Computed values

| Crystal | Symmetry | Theory | Average distance from the Al site to its 4 nearest neighbors [angstrom] |
|---|---|---|---|
| Al8P7As | Cm | DFT-r2SCAN | 2.380 |
| InAlPAs | Pm | DFT-PBEsol | 2.430 |
| ScAlS2Se | P2/m | DFT-PBEsol | 2.327 |
| Sb2AlP2As | Cm | PBE+D3(BJ) | 2.380 |
| InAl5N6 | Cm | DFT-r2SCAN | 1.907 |
| AlB4P5 | Cm | DFT-PBEsol | 2.285 |
| Al4Se3S | Pm | PBE+D3(BJ) | 2.454 |